## InGa₄As₅ (I4̄m2), (100) facet, film 8.1 angstroms in thickness
HISS+SOC results
conduction band minimum below the vacuum level: 3.72 eV

## Rb₂TeCl₂Br₄ (I4/m), (101) facet, film 6.1 angstroms in thickness
PET-OMAD-S (machine-learned potential) results
surface formation energy: 0.04 J m⁻²

## Hf₂ZrCoCu₂Al₃ (Amm2), (110) facet, film 7.5 angstroms in thickness
r²SCAN+rVV10 results
remark: doubtful: it includes the strain energy of another functional's geometry
surface formation energy: 2.64 J m⁻²

## Ta₃W₂Mo₄ (P3̄m1), neutral V_Mo (next to 1 Mo, 4 Ta and 3 W), supercell of 36 atoms
optB88-vdW results
density of states within about 0.4 eV of the Fermi energy: 0.584 states/eV per atom

## MnAt₂ (C2/m)
mBEEF results
highest spin magnetic moment among all atomic sites: 4.496 μB

## MoReS3Te (Pmn21), sheet, 1 layer
r²SCAN+D3(BJ) results
formation energy per atom: -0.46 eV per atom

## MoCoNi2Si5 (I-4m2)
r²SCAN results
a-axis lattice constant: 3.763 angstrom
c: 16.91 angstrom
ρ: 5.726 g/cm³
mean nearest-neighbour (NN) spacing: 2.310 angstrom
separation of the closest pair of atoms: 2.261 angstrom

## In₃Al₂P₅ (C2/m), Cd_Al, 1 out of 6
r²SCAN results
density of states within about 0.4 eV of the Fermi energy: 0.419 states/eV per atom

## Sr₃RuSb₂O₆ (P3̄m1)
HSE06 results
remark: doubtful: it includes the strain energy of another functional's geometry
formation energy per atom: -1.73 eV per atom

## Cr₂GaC MAX phase, Be_Cr, 1 out of 16
r²SCAN+rVV10 results
remark: doubtful
density of states within about 0.4 eV of the Fermi energy: 0.558 states/eV per atom
spin polarization around the Fermi energy: 45.04 %
total magnetic moment per cell: 21.74 μB
highest spin magnetic moment among all atomic sites: 2.194 μB

## Cu2GeSSe2 (Cmc21)
HSE06 results
theoretical minimum direct band gap: 1.122 eV

## BaNbRhAs₂ (I4̄m2)
MACE-MPA-0 (machine-learned potential) results
G_VRH: 26.77 GPa
polycrystalline Young's modulus (Hill): 72.27 GPa
elastic stiffness c11: 118.3 GPa
elastic stiffness c12: 54.28 GPa
elastic stiffness c13: 65.97 GPa
elastic stiffness c33: 112.6 GPa

## MoCr₃Rh₄ (I4/mmm), (100) facet, film 7.5 angstroms in thickness
LDA results
remark: not the ground state; doubtful: the run may have ended in a false, metastable or unconverged electronic or spin state
net magnetization: 0.33 μB per atom

## CuBiO₂ (C2/m), (010) facet, film 9.0 angstroms in thickness
HSE06 results
surface formation energy: 0.36 J m⁻²

## L12 AuCu₃, W_Cu, 1 out of 24
MS1 results
density of states within about 0.4 eV of the Fermi energy: 0.400 states/eV per atom

## Y₆Pd₃In₂₂Sn₂ (P1), two dopants in close proximity
PBEsol results
density of states within about 0.4 eV of the Fermi energy: 0.393 states/eV per atom
E_int of the pair (< 0 for attraction): 0.125 eV

## Sr₂NiH₅ (I4mm), neutral V_H (site 2 of 2), 32 atoms per supercell, pure elements as reference
PET-OMat-S (machine-learned potential) results
E_f: 0.43 eV

## Nb₂W₂S₇Te (P3m1)
LDA results
density of states within about 0.4 eV of the Fermi energy: 0.439 states/eV per atom

## HgGeF₆ (R3̄), neutral V_F, 32 atoms per supercell, pure elements as reference
PET-MAD-S 1.6 (machine-learned potential) results
E_f: 3.44 eV

## K₂NaCdF₆ (I4/m), Hg_Cd, 1 out of 4
r²SCAN+SOC results
substitutional energy: 1.77 eV

## La2PtN2 (I4/mmm), C substituting for N, 1 in 10
r²SCAN+rVV10 results
substitutional energy: 3.05 eV

## HfTiSi₂O₈ (Imm2)
r²SCAN results
formation energy per atom: -3.13 eV per atom

## Al5Ga3P4As4 (P1)
PET-OMat-S (machine-learned potential) results
formation energy per atom: -0.15 eV per atom

## IrAlF₆ (R3̄)
PET-MAD-S 1.6 (machine-learned potential) results
B_0: 52 GPa

## Cs₂TaBr₆ (Fm3̄m), neutral V_Ta, 36 atoms per supercell, pure elements as reference
PBEsol results
E_f: 3.53 eV

## Fe2NiW (P4/mmm)
PBEsol results
theoretical E_gap: 0.00 eV

## RbLiHgF₆ (P312), (112̄0) facet, film 10.8 angstroms in thickness
LDA results
remark: doubtful: it includes the strain energy of another functional's geometry
surface formation energy: 0.26 J m⁻²

## NbW₃S₇Se (Cm)
rev-vdW-DF2 results
density of states within about 0.4 eV of the Fermi energy: 0.287 states/eV per atom

## MgHfZrAg, (110)-oriented film, thickness t ≈ 9 Å
SG4 results
electron work function: 3.74 eV

## Ag₂CdZn₃Ga₂S₈ (P1), Te_S (site 2 of 8), 1 out of 16
optPBE-vdW results
remark: doubtful: it includes the strain energy of another functional's geometry
substitutional energy: 1.10 eV

## Pd₅SnGe (P4/mmm), neutral V_Sn, 28 atoms per supercell, pure elements as reference
PET-OMat-S (machine-learned potential) results
E_f: 3.03 eV

## Hf4ZrC5 (I4/mmm), neutral H interstitial, 50-atom cell, from the pure elements
PET-OMAD-S (machine-learned potential) results
E_f: 0.40 eV